Simulation summary

| formula | symmetry | case | functional | result |
|---|---|---|---|---|
| alpha-GeTe | R3m, no. 160 | (11-20) surface, 10.4 Å film | hybrid DFT (HSE06) | calculated direct gap Eg,dir 0.961 eV |
| HfSnO4 | Cmmm, no. 65 | - | DFT (PBE) | unit-cell edge length a 6.858 Å; unit-cell parameter b 6.910 Å; lattice parameter c 3.228 Å; D_calc 7.843 g/cm3; ⟨dNN⟩ 2.096 Å; minimum atomic pair distance r_min 2.093 Å |